Computed values

At the PBEsol on HSE06 geometries level, an O vacancy with added S (charge 0; 2.6 Å into the amorphous InGaZnO4 from the interface; nearest its centre are S at 0.0 Å, Ga at 2.2 Å and Zn at 2.3 Å) in a stack of amorphous Al2O3 on amorphous InGaZnO4 (remark: atoms' shifts narrowly missed their lab check; one small model of the interface) shows an initial-state Ga 2p binding-energy shift caused by the defect (one atom 2.2 Å from the defect's centre) of 0.40 eV, an initial-state Zn 2p binding-energy shift caused by the defect (one atom 2.3 Å from the defect's centre) of 0.42 eV, an initial-state Ga 2p binding-energy shift caused by the defect (one atom 2.5 Å from the defect's centre) of 0.26 eV, an initial-state Ga 2p binding-energy shift caused by the defect (one atom 2.6 Å from the defect's centre) of 0.00 eV, an initial-state Zn 2p binding-energy shift caused by the defect (one atom 2.8 Å from the defect's centre) of -0.03 eV and an initial-state O 1s binding-energy shift caused by the defect (one atom 2.8 Å from the defect's centre) of -0.36 eV. According to PBEsol on HSE06 geometries, an O vacancy with 2 N in place of 2 O beside it (charge +2; 1.1 Å into the amorphous InGaZnO4 from the interface; nearest its centre are In at 1.8 Å, N at 2.4 Å and N at 2.4 Å) in a stack of bilayer of a-SiO2 on top of a-InGaZnO4 (remark: atoms' shifts narrowly missed their lab check; one small model of the interface; includes a wider rearrangement of the stack; an unsure alignment) has an initial-state Ga 2p binding-energy shift caused by the defect (one atom 3.2 Å from the defect's centre) of 0.79 eV, an initial-state Zn 2p binding-energy shift caused by the defect (one atom 3.3 Å from the defect's centre) of 0.22 eV, an initial-state Si 2p binding-energy shift caused by the defect (one atom 3.4 Å from the defect's centre) of -0.38 eV, an initial-state O 1s binding-energy shift caused by the defect (one atom 3.5 Å from the defect's centre) of -0.11 eV, an initial-state O 1s binding-energy shift caused by the defect (one atom 3.6 Å from the defect's centre) of 0.13 eV and an initial-state O 1s binding-energy shift caused by the defect (one atom 3.8 Å from the defect's centre) of -0.23 eV.